DFT results

| compound | symmetry | system | functional | remark | calculated band gap E_g [eV] | experimental value |
|---|---|---|---|---|---|---|
| MgGa2SiAs4 | Aem2 | - | evGW0@r²SCAN | - | 1.2 | - |
| W2Pt2AlCu | P21/m | - | LDA (VWN) | - | 0.0 | - |
| AlInN2 | #156 | - | GW (G0W0@LDA) | - | 2.0 | Al0.5In0.5N (alloy, wurtzite, P63mc): optical gap = 2.56 eV (film, sputtered on sapphire, degenerate n-type 10^20-10^21 cm-3, Burstein-Moss shifted) |
| SnGe2SSe5 | Cm | +2.4% biaxial strain in the (001) plane | HSE06+D3 | - | 1.0 | - |
| KRuO3 | #221 | - | LDA (VWN) | - | 0.0 | - |
| Au2In2Sn | P-3m1 | - | MS2 | - | 0.0 | - |
| ZrPtS4 | #10 | - | GLLB-SC | - | 1.2 | - |
| CsRbCdNiF6 | #216 | AFM stacking of FM (001) layers | HISS | - | 6.6 | - |
| C13H10N4Te5 | #5 | +1.5% (010) biaxial strain | r²SCAN+D4+SOC | - | 1.4 | - |
| Cd2ZnS2Se | #156 | - | HSE06@PBE | - | 1.6 | - |
| Ca2MgPd4Ga3 | #115 | - | r²SCAN | - | 0.0 | - |
| Pb2SiC | #160 | under 1.5 GPa | HSE06 | - | 0.0 | - |
| WPt5 | #189 | - | SCAN | - | 0.0 | - |
| SnPt2SSe5 | #156 | +1% (0001) biaxial strain | r²SCAN+rVV10 | - | 0.0 | - |
| V5S8 | C2/m | +0.5% biaxial strain in the (100) plane | HSE06 | - | 0.8 | - |
| MgCdPbHgSe4 | I-4 | at 6 GPa | r²SCAN | - | 1.2 | - |
| PbTi3O7 | #11 | -1.5% strain applied along the [010] axis | r²SCAN | - | 2.3 | - |
| Hg4STe3 | P-43m | - | HSE06 | - | 0.0 | - |
| Sr2AuSbO6 | #12 | in the Sr2AuBiO6 lattice | r²SCAN | - | 2.0 | - |
| Au2SnSb2 | R-3m | +3% biaxial strain in the (0001) plane, other dimensions held | PBEsol | - | 0.0 | - |
| tetragonal BiOI | - | - | HSE06+D3(BJ) | - | 2.4 | band gap = 1.8 eV |
| ZnIn2S4 | #186 | - | PBEsol+D3(BJ) | - | 0.2 | optical gap = 2.44 eV (hexagonal, powder, hydrothermal flower-like particles about 1 um across, approximate value, UV-vis diffuse reflectance) |
| Ti5Ru3 | #123 | - | optB88-vdW | - | 0.0 | - |
| Ag2Ga2Se3S | #42 | in the In2Ga2Se3S lattice | PBEsol | doubtful: the gap is so narrow that the bands may be crossed or inverted | 0.1 | - |